{"compound": "Ca3As2P", "space_group": "P-62m", "method": "r2SCAN+rVV10", "κ_lat along the lowest-conductivity axis (T = 300 K, r2SCAN+rVV10) [W/m-K]": 4.48, "average frequency-normalised phonon linewidth at room temperature (Boltzmann transport, r2SCAN) [%]": 1.3, "maximum-to-minimum directional phonon thermal conductivity ratio at room temperature from vdW-corrected r²SCAN": 1.2, "κ-weighted median phonon MFP (r2SCAN, BTE, 300 K) [nm]": 43.1, "Tr(κL)/3 of the isotopically pure material at room temperature (BTE, r2SCAN functional) [W/m-K]": 4.77, "lattice thermal conductivity along the most conductive direction at room temperature (BTE, r2SCAN) [W/m-K]": 5.26}
{"compound": "UCa3As4", "space_group": "I4/mmm", "method": "r2SCAN+rVV10", "κ_lat along the lowest-conductivity axis (T = 300 K, r2SCAN+rVV10) [W/m-K]": 6.32, "Wigner coherence term as a fraction of the total lattice thermal conductivity at room temperature (r2SCAN, Boltzmann transport) [%]": 2, "mode-averaged phonon linewidth normalized by frequency at room temperature in r2SCAN with van der Waals corrections [%]": 1.7, "maximum-to-minimum directional phonon thermal conductivity ratio at room temperature from vdW-corrected r²SCAN": 1.8, "κ-weighted median phonon MFP (r2SCAN, BTE, 300 K) [nm]": 44.7, "Tr(κL)/3 of the isotopically pure material at room temperature (BTE, r2SCAN functional) [W/m-K]": 9.85}
{"compound": "LuBaLiSe3", "space_group": "Cmcm", "method": "r2SCAN+rVV10", "κ_lat along the lowest-conductivity axis (T = 300 K, r2SCAN+rVV10) [W/m-K]": 1.70, "mode-averaged phonon linewidth normalized by frequency at room temperature in r2SCAN with van der Waals corrections [%]": 1.2, "maximum-to-minimum directional phonon thermal conductivity ratio at room temperature from vdW-corrected r²SCAN": 1.9, "κ-weighted median phonon MFP (r2SCAN, BTE, 300 K) [nm]": 21.7, "Tr(κL)/3 of the isotopically pure material at room temperature (BTE, r2SCAN functional) [W/m-K]": 2.44, "four-phonon contribution to the total scattering rate of heat-carrying phonons at room temperature (BTE, r2SCAN) [%]": 8}
{"compound": "BaB2Se4", "space_group": "Cccm", "method": "r2SCAN+rVV10", "κ_lat along the lowest-conductivity axis (T = 300 K, r2SCAN+rVV10) [W/m-K]": 1.84, "Wigner coherence term as a fraction of the total lattice thermal conductivity at room temperature (r2SCAN, Boltzmann transport) [%]": 4, "mode-averaged phonon linewidth normalized by frequency at room temperature in r2SCAN with van der Waals corrections [%]": 1.4, "maximum-to-minimum directional phonon thermal conductivity ratio at room temperature from vdW-corrected r²SCAN": 4.1, "κ-weighted median phonon MFP (r2SCAN, BTE, 300 K) [nm]": 18.0, "Tr(κL)/3 of the isotopically pure material at room temperature (BTE, r2SCAN functional) [W/m-K]": 4.11}